First-principles data

formula; case; method; remark; BE(Rh 3d5/2) relative to the Fermi edge with single-line experimental calibration [eV]; Rh 3d5/2 CLS relative to the substrate component [eV]
adsorbate-free Rh (111) facet; "surface Rh atom (bonded to 9 Rh, and to Cl of the adsorbate; 0.1 Å above the adsorbate-free surface's top heavy atom; one of 3 alike) beside intact adsorbed BCl3, coverage 1.01 × 10¹⁴ cm⁻²"; PBEsol ΔSCF on r2SCAN+rVV10 geometries; "its lab check passed, but had no case like this; at best metastable, as a reacted form is lower"; 306.86; -0.36